{"compound": "INbO2", "space_group": "Pnma, No. 62", "method": "rev-vdW-DF2", "ΔH_f [eV atom⁻¹]": -2.28}
{"compound": "LaZr8", "space_group": "I4/mmm, No. 139", "method": "GGA-PBEsol", "V/N [Å3/atom]": 23.1}